DFT results

r²SCAN+rVV10 run on SrBiAuSe₃ (space group P2₁/m) finished: N(E_F) = 0.082 per eV per atom